Compound & Space group & Case & Functional & Result \\
\hline
magnesium monoxide & - & Na-Ti pair (Na_Mg–Ti_Mg), charge -1, spin 1, about C2v symmetry, nucleus: Na with 6 O at 2.21 to 2.23 Å, part of the defect, 2.96 Å from the atom with the most spin & PBEsol on HSE06 geometries & ²³Na quadrupolar coupling constant CQ 0.36 MHz; site spin magnetisation (Voronoi-cell integration) 0.005 electrons \\
wurtzite ZnO & P63mc & Cu on Zn's site next to Na on Zn's site, charge 0, spin 1, about Cs symmetry, nucleus: Na with 4 O at 2.17 to 2.25 Å, part of the defect, 3.17 Å from the atom with the most spin & HSE06 & ²³Na quadrupolar coupling constant CQ 1.68 MHz; electric field gradient asymmetry parameter 0.32; site spin magnetisation (Voronoi-cell integration) 0.001 electrons \\